DFT results

Formula & Symmetry & System & Theory & Volume per atom [Å3/atom] \\
\hline
Rb$_{2}$LiBi intermetallic & Cmcm & - & GGA-PBEsol & 40.1 \\
lanthanum yttrium oxide & P2$_{1}$/m & - & LDA & 17.8 \\
Mo$_{2}$WRu$_{3}$Ni$_{6}$ intermetallic & C2/m & (001) plane strained biaxially by -3.6% & PET-OMat-S (machine-learned potential) & 12.1 \\
Ga$_{2}$AlP$_{3}$ (gallium aluminum phosphide) & I$\bar{4}$m2 & (001) plane strained biaxially by +2% & GFN1-xTB (tight binding) & 22.5 \\
ScRhCuSi (scandium rhodium copper silicide) & F$\bar{4}$3m & - & LAK & 14.7 \\
strontium aluminosilicate & P$\bar{3}$ & - & rigid-ion Morse (force field) & 13.4 \\
Mn$_{2}$Fe$_{2}$PdNi intermetallic & P2/m & - & LDA & 10.7 \\
La$_{2}$AuAl$_{7}$ intermetallic & P4mm & - & HSE & 21.0 \\
Fe3PbGe2 & P-6m2 & - & GGA-PBEsol & 15.5 \\
YMn2Ga2C & P4/mmm & - & HSE & 15.4 \\
PbHg$_{2}$ZnTe$_{4}$ (lead mercury zinc telluride) & P$\bar{4}$m2 & - & PBEsol+D3(BJ) & 34.9 \\
HZO & Cmmm & - & PET-MAD-S 1.6 (machine-learned potential) & 12.7 \\